First-principles data

DFT-HSE06 predicts that C8H16Br4S4Sn [Cmcm] has a computed band gap of 2.37 eV.
r2SCAN+rVV10 predicts that triclinic Cs2LiPS4 [#2] has a computed band gap of 3.26 eV.
DFT-r2SCAN predicts that tetragonal CsCeF6 [#84] has a computed band gap of 0.97 eV.
DFT-HSE06 predicts that orthorhombic EuSbO2Cl [#63] has a computed band gap of 2.38 eV.
DFT-HSE06 gives C6H15AgF6N3P [P-1] a computed band gap of 5.24 eV.
DFT-r2SCAN predicts that monoclinic Sr8AgGa2 [#8] has a computed band gap of 0.00 eV.
DFT-HSE06 gives orthorhombic Y3ScSi2C [#71] a computed band gap of 0.00 eV.
DFT-HSE06 gives cubic CaScAgSn [#216] a computed band gap of 0.00 eV.
DFT-HSE06 predicts that triclinic Ag6BiF12 [#2] has a computed band gap of 0.99 eV.
DFT-HSE06 predicts that monoclinic TlRuH2F8 [#12] has a computed band gap of 2.70 eV.
DFT-HSE06 predicts that monoclinic Ca2MgPoO6 [#14] has a computed band gap of 3.29 eV.
GW (G₀W₀@r2SCAN) predicts that tetragonal Bi3O2S3 [#139] has a computed band gap of 0.96 eV.
DFT-HSE06 gives cubic YAg6O8Cl [#225] a computed band gap of 0.00 eV.
DFT-HSE06 gives trigonal (NH4)2CrF5·6H2O [#165] a computed band gap of 6.00 eV.
DFT-HSE06 predicts that cubic Cs2SnVBr6 [#225] has a computed band gap of 3.28 eV.
DFT-HSE06 gives RhH2Cl6 [C2/c] a computed band gap of 1.25 eV.